DFT results

tetragonal zirconium dioxide, Cl in an interstitial position by DD-RSH-CAM (remark: this charge state isn't settled) -> distance from the Cl atom to its nearest neighbour, O (charge +5) 1.48 Å, distance from the Cl atom to its nearest neighbour, O (charge +3) 1.60 Å, distance from the Cl atom to its nearest neighbour, O (charge +1) 1.77 Å, distance from the Cl atom to its nearest neighbour, O (charge -1) 2.46 Å